Simulation summary

gaseous MnMe(CO)3, name: tricarbonyl(methyl)manganese by ωB97X-D3(BJ) (remark: a ground state's spin is unsure) => shortest central atom–ligand distance d(Mn–C) 1.790 Å, maximum centre-to-ligand Mn–C distance 1.963 Å, minimum bond angle θ(C–Mn–C) 90 deg, largest C–Mn–C bond angle 160 deg
gaseous MnCpF⁺, quintet, cation of: (cyclopentadienyl)fluoromanganese by ωB97X-D3(BJ) => shortest central atom–ligand distance d(Mn–C) 2.209 Å, maximum centre-to-ligand Mn–C distance 2.311 Å, distance between Mn and F 1.750 Å, Cp(centroid)–Mn–F angle 147 deg
gaseous MnCp(OH)⁻, quintet, anion of: (cyclopentadienyl)(hydroxo)manganese by ωB97X-D3(BJ) => shortest central atom–ligand distance d(Mn–C) 2.407 Å, maximum centre-to-ligand Mn–C distance 2.690 Å, distance between Mn and O 1.884 Å, Cp(centroid)–Mn–O angle 147 deg